First-principles data

* V3C2 [R-3c]: DFT (r2SCAN) elastic constant (C11) 432 GPa, elastic constant (C12) 214 GPa, elastic constant (C13) 176 GPa, elastic constant (C33) 466 GPa, elastic constant (C44) 147 GPa, elastic constant (C14) 9.1 GPa
* Pt8As [I4/mmm]: DFT (r2SCAN) elastic constant (C11) 325 GPa, elastic constant (C12) 191 GPa, elastic constant (C13) 226 GPa, elastic constant (C33) 287 GPa, elastic constant (C44) 69.2 GPa, elastic constant (C66) 29.6 GPa
* Y5Ag2 [C2/c]: DFT (r2SCAN) elastic constant (C44) 21.8 GPa, elastic constant (C55) 24.1 GPa, elastic constant (C66) 17.7 GPa, elastic constant (C15) 9.6 GPa, elastic constant (C25) -1.4 GPa, elastic constant (C35) 7.1 GPa
* KSb2 [C2/m]: r2SCAN+rVV10 elastic constant (C11) 31.1 GPa, elastic constant (C12) 19.4 GPa, elastic constant (C13) 9.1 GPa, elastic constant (C22) 65.1 GPa, elastic constant (C23) 6.2 GPa, elastic constant (C33) 40.0 GPa
* Mg2In3Sn4 [C2/m]: DFT (r2SCAN) elastic constant (C44) 24.2 GPa, elastic constant (C55) 16.9 GPa, elastic constant (C66) 16.3 GPa, elastic constant (C15) -3.4 GPa, elastic constant (C25) -7.7 GPa, elastic constant (C35) -11.3 GPa
* La4N2Te2S [C2/m]: r2SCAN+rVV10 elastic constant (C44) 21.1 GPa, elastic constant (C55) 25.8 GPa, elastic constant (C66) 43.4 GPa, elastic constant (C15) -1.1 GPa, elastic constant (C25) -5.8 GPa, elastic constant (C35) 2.7 GPa
* SrCaN2 [C2/m]: DFT (r2SCAN) elastic constant (C11) 84.8 GPa, elastic constant (C12) 26.0 GPa, elastic constant (C13) 38.8 GPa, elastic constant (C22) 109 GPa, elastic constant (C23) 32.4 GPa, elastic constant (C33) 119 GPa
* BaMn2O(PO4)2 [C2]: r2SCAN+U elastic constant (C11) 179 GPa, elastic constant (C12) 56.4 GPa, elastic constant (C13) 68.5 GPa, elastic constant (C22) 106 GPa, elastic constant (C23) 40.9 GPa, elastic constant (C33) 63.5 GPa